Simulation summary

| crystal | space group | system | theory | static refractive index in the independent-particle approximation | zero-frequency birefringence at the independent-particle level | experiment |
|---|---|---|---|---|---|---|
| rhombohedral barium titanate | - | gap: G0W0, wavelength: 589, thickness: 500 | r²SCAN+rVV10 with independent particles and G0W0's gap, at long wavelengths | 2.20 | 0.058 | BaTiO3 (P4mm): refractive index = 2.39 (single crystal, wavelength not explicitly stated); BaTiO3 (tetragonal, P4mm): size of the birefringence = 0.072 (single crystal, at 546.1 nm) |
| InSn2Cl5 | P21/c | gap: HSE06, wavelength: 589, thickness: 500 | r²SCAN+rVV10 with independent particles and HSE06's gap, at long wavelengths | 2.24 | 0.065 | - |